First-principles data

AgHgAlTe$_{3}$ (silver mercury aluminum telluride) (Cm, #8) | PET-OMat-S+D3(BJ) (machine-learned potential) | lowest zone-center optical phonon frequency (negative if imaginary) 18.44 cm-1
CdAg2TiS4 (I-4) | r²SCAN | lowest zone-center optical phonon frequency (negative if imaginary) 31.67 cm-1 | orientationally averaged electronic relative permittivity ε$_{r}$,∞ 7.194 | direction-averaged n(0) 2.682
La$_{2}$BiSb (lanthanum bismuth antimonide) (P4/mmm, #123) | r²SCAN | lowest zone-center optical phonon frequency (negative if imaginary) 54.12 cm-1
ordered Sn$_{0.3}$Ge$_{0.1}$Si$_{0.6}$ (R3m, #160) | r²SCAN | lowest zone-center optical phonon frequency (negative if imaginary) 43.57 cm-1